First-principles data

acetic acid adsorbed on chlorinated monoclinic HfO2(-111), with 2.3 terminal Cl and 6.9 bridging Cl per nm², coverage 0.76 per nm², intact; ωB97M-V//r2SCAN+rVV10 (remark: not checked against measurements); E_ads (negative for stable adsorption): -0.68 eV
O vacancy near the interface of the (001) face of monoclinic HfO2 on amorphous SiO2, 2.0 Å into the amorphous SiO2 from interface 1, at a site bonded to 2 Si; hybrid DFT (HSE06) (remark: one site in one model; shallow levels aren't counted; a nearby site is lower; a lower state of another sort isn't counted); most stable charge state for EF at the valence band maximum of monoclinic HfO2: 2 e; stable charge with the Fermi level at the CBM of monoclinic HfO2: 0.00 e
Ni (space group Fm-3m), F migration by the interstitial mechanism, ferromagnetic; RPBE (remark: not checked against measurements); migration energy for three-dimensional diffusion excluding zero-point energy: 0.45 eV; ZPE-corrected migration barrier for 3D diffusion: 0.42 eV
an extra In atom in amorphous SiOCN with 11% H, charge +1, Fermi level at mid-gap, mean over cells' lowest sites; r2SCAN+rVV10 on r2SCAN geometries (remark: not checked against measurements; the glass is a bond-switching model); formation energy with μ_In = E(bulk In): 0.69 eV; solution energy with a gas-phase In atom as reference: -1.95 eV
bare (111) face of copper, full inhibitor layer of ethanol (bound by EtOH → C2H5O* + ½ H2), 1.48 nm² cell, 4.7 molecules per nm²; r2SCAN+rVV10; diameter of the largest hole left once the weakest-bound molecule is removed: 2.9 Å; van der Waals surface coverage: 0.85; maximum opening diameter: 1.5 Å; average height of each molecule's highest atom above the surface: 4.3 Å
Si, substitutional aluminum next to fluorine at an interstitial site (Al_{Si}–F_{i}), charge 0, C1 symmetry, local vibrational mode: the only one, an asymmetric Si-F-Al stretch; HSE06 at r2SCAN's lattice; harmonic frequency calculated in the 64-atom host supercell with one k-point: 725 1/cm
HF attack in aqueous solution that breaks the Si–Si bond of SiH(OH)-Si on a (100)-type edge of a ten-atom silicon cage passivated with hydrogen, 3 further explicit waters, etchant at 1 mol/L, associative path; PBE0-D3(BJ)/SMD//B3LYP-D4 (remark: this method missed its lab check; the change with temperature is unreliable); log10 of the Eyring rate constant per bond (s⁻¹) at 80 °C and 1 M etchant: 0.7
product complex of the vapor-phase ligand redistribution RhCl3 + AlH(CH3)2 → RhHCl2 + Al(CH3)2Cl, singlet; PW6B95-D3(BJ)//ωB97X-D3(BJ) (remark: not checked against measurements; a ground state's spin is unsure); relative enthalpy ΔH at 298 K (isolated reactants taken as zero): -408.2 kJ/mol
α-AlF3(11-20), reaction Al* + 3 F* + 3 Hhfac(g) → Al vacancy + Al(hfac)3(g) + 3 HF(g) at a top Al atom (originally bonded to 5 F), 1.39 nm² cell; r2SCAN+rVV10 (remark: this method missed its lab check on which materials etch); energy change of the overall reaction per etched atom: 2.73 eV
MoSi2 (space group I4/mmm), free-standing 0.63 nm diameter [001] nanowire, 18 atoms per repeat, as Mo6Si12; DFT (r2SCAN); fractional coordination loss 1 − ⟨Z⟩/Z_bulk of the ideal cut (neighbors within 3.13 Å): 33 %; fraction of atoms with CN < CN_bulk in the ideal bulk-truncated structure: 100 %
product complex of the gas-phase ligand exchange TiI4 + Al(N(CH3)2)3 → Ti(N(CH3)2)I3 + Al(N(CH3)2)2I, singlet; ωB97X-D3(BJ); entropy relative to the separated reactants at 298 K and 1 bar: -212.2 J/(mol K); length of the additional Ti-N bond between the two reactants: 2.12 Å; Mayer bond order of the extra titanium–nitrogen bond connecting the two reactant fragments: 0.67; overall charge on the first reactant's atoms by Hirshfeld (stockholder) partitioning: -0.15 e
low-density a-InGaZnO4 model with ρ = 5.53 g·cm⁻³, O atom (neighbours Ga at 1.84 Å (which has 3 O), Zn at 1.94 Å (4 O), Zn at 1.95 Å (4 O), Zn at 2.36 Å (5 O); 3.33 Å from the defect) at an O vacancy (charge 0; the missing O was bonded to 2 Ga and 3 Zn; nearest metals Zn at 1.7 Å, Ga at 1.7 Å, Ga at 2.3 Å, Zn at 2.4 Å and Zn at 2.5 Å), 1 eV broadening, energy scale calibrated to ZnO's measured peak; LAK with a full core hole on r2SCAN geometries (remark: not checked against measurements; a learned potential made the glass); oxygen K-edge photoabsorption cross section at peak 1 of 2: 1.02 Mb; O K-edge XANES peak height (absolute cross section, 2nd of 2 peaks): 0.76 Mb
hexagonal GaN (space group P6_3mc, no. 186), wurtzite structure, in biaxial tension in (0001), equal strains in the plane, free along its normal; DFT (r2SCAN); ΔV/V0 at 0.8% biaxial strain: 1.2 %; ΔV/V0 at 2% biaxial strain: 3.0 %; ΔV/V0 at 4% biaxial strain: 6.1 %; ΔV/V0 at 6% biaxial strain: 9.2 %; ΔV/V0 at 8% biaxial strain: 12.2 %; ΔV/V0 at 10% biaxial strain: 15.1 %
amorphous Ga-Zn-O with Ga:Zn = 1:5, Zn atom (neighbours O at 1.94, 1.95, 2.00 and 2.08 Å; nearest metal Ga at 2.84 Å; 4.69 Å from the defect) at an O vacancy (charge +1; the missing O was bonded to 1 Ga and 3 Zn; nearest metals Ga at 1.7 Å, Zn at 1.9 Å, Zn at 2.5 Å, Zn at 2.7 Å and Ga at 3.2 Å); LAK on r2SCAN geometries (remark: not checked against measurements; a learned potential made the glass; the isotropic part lacks core polarization; this form is never the stable one in HSE06); ⁶⁷Zn isotropic hyperfine parameter A_iso: 6.7 MHz; smallest-magnitude principal value of the ⁶⁷Zn hyperfine tensor: 5.9 MHz; intermediate-magnitude principal value of the ⁶⁷Zn hyperfine tensor: 6.2 MHz; largest-magnitude principal component of the zinc-67 hyperfine interaction: 7.9 MHz
the gas-phase dissociative ionization e⁻ + RhCp(CO)2 → Rh(CO)2⁺ + Cp + 2 e⁻; r2SCAN-D4//ωB97X-D3(BJ) (remark: not checked against measurements; a ground state's spin is unsure); thermodynamic threshold energy at 0 K: 11.73 eV
amorphous Al2O3 between Ru(0001) electrodes, O atom (bonded to 4 Al at 1.91 to 1.98 Å; 4.7 Å into the amorphous Al2O3 from the electrode's outer plane) in a stack; DFT (r2SCAN) (remark: one small model of the interface; the stack has a lower, rebuilt form); q_Bader(O) in the ground state: -1.73 e; occupancy gain of the atom carrying the core hole (states within about ±1 eV of EF): 0.00